Calculated properties

Compound  Symmetry  Case  Theory  Largest spin moment on one atom [μB]
TaNbN2  P-6m2  Bi substituting for Nb (site 1 of 2), 1 in 12  LDA  0.000